Simulation summary

* CH3CHCH/Mo(111) adsorption system: RPBE//rev-vdW-DF2 (remark: the same calculation in rev-vdW-DF2 missed its lab check) energy of formation from CH4(g) and H2(g) 2.84 eV